Simulation summary

With DFT-r2SCAN, we obtain for tetragonal Mo₄Rh₅Zn in P4/mmm a shear modulus G of 138 GPa, a modulus of elasticity of 353 GPa, a Poisson coefficient of 0.28, a density of 11.2 g cm⁻³, a bulk modulus (K) of 265 GPa and an AU of 0.60.